{"compound": "α-cristobalite SiO2(101) with 4.9 single silanols per nm²", "system": "reaction O-H* + Co(acac)3 → O-Co(acac)2* + Hacac (first ligand exchange), 1.63 nm² cell", "method": "ωB97M-V//r2SCAN+rVV10", "remark": "not checked against measurements", "adsorption energy before reaction (negative if bound) [eV]": -1.49, "overall reaction energy, from separated reactants to separated products [eV]": 0.39, "reaction energy ΔE, separated reactants → adsorbed products (before desorption) [eV]": -1.28, "E_des of the gaseous product [eV]": 1.67}